Q: What does DFT (r2SCAN) give for a (110) slab of Sc$_{3}$SiSe$_{2}$ (C2/c, #15) (terminated by Sc over Se and, on the other side, terminated by Se over Sc)?
A: The mean surface energy is 1.03 J/m² and the mean tensile surface stress averaged over directions is 0.4 N/m.

Task: estimate the DFT (r2SCAN) result for a (310) slab of intermetallic V$_{8}$Ru (I4/mmm, #139) (terminated by 3 V over V$_{2}$Ru).
Answer: work function 3.8 eV

Task: estimate the DFT (r2SCAN) result for a (02$\bar{2}$7) slab of barium scandium oxide Ba$_{3}$Sc$_{4}$O$_{9}$ (R$\bar{3}$, #148) (terminated by Ba (out of Ba$_{3}$Sc$_{4}$O$_{7}$) over O, Ba$_{2}$Sc$_{4}$O$_{7}$ (out of Ba$_{3}$Sc$_{4}$O$_{7}$) and O).
Answer: outer atoms move out from slab middle (Ba) -0.19 Å

Task: estimate the DFT (r2SCAN) result for a (01$\bar{1}$2) slab of SrGa$_{2}$Sb$_{2}$O$_{7}$ (R32, #155) (terminated by a half-occupied layer of O over Sb).
Answer: outer atoms move out from slab middle (O) -1.25 Å

Task: estimate the r²SCAN with HSE06 band edges result for a substitutional Li impurity at the Zn site in zinc tin fluoride ZnSnF$_{6}$ (R$\bar{3}$, #148) (remark: further charges may be stable).
Answer: zero phonon line (electron capture at charge 0) 4.37 eV, relaxation energy (electron capture at charge 0) 2.12 eV, mean phonon energy (electron capture at charge 0) 41 meV, lower bound on the Huang Rhys factor (electron capture at charge 0) 52.2, classical barrier to nonradiative capture (electron capture at charge 0) 0.60 eV and emission peak if radiative (electron capture at charge 0) 2.25 eV

Task: estimate the r²SCAN with HSE06 band edges result for H at an interstitial site in B$_{6}$P (R$\bar{3}$m, #166) (Δμ at the growth limit of lowest defect ΔH$_{f}$).
Answer: formation energy with Fermi level in mid gap 2.01 eV

Q: What does PBE0 give for C on B's site next to C on N's site in BN (F-43m)?
A: The binding energy (positive if they attract) (C_B(+1) + C_N(0) → C_B–C_N(+1)) is 1.15 eV and the binding energy (positive if they attract) (C_B(+1) + C_N(-1) → C_B–C_N(0)) is 2.07 eV.

Task: estimate the hybrid DFT (HSE06) result for the (001) surface of Nd3TaO7 (C2221) (ending in O over O and NdTa, from the bulk band edges) (remark: 4f levels left out).
Answer: ionization energy 6.7 eV